First-principles data

We ran LAK on r2SCAN geometries on an O atom (bonded to 2 In and 1 Ga; 2.99 Å from the defect) at interstitial H (charge -1; as H on metal; nearest metals Zn at 1.7 Å, In at 1.9 Å, Zn at 2.7 Å, In at 2.9 Å and Ga at 3.3 Å) in amorphous form of InGaZnO4 (remark: such values missed their lab check; a learned potential made the glass; usually not the lowest form at this charge; includes a lasting rearrangement of the glass) and found that its quadrupole coupling C_Q of ¹⁷O is 5.50 MHz.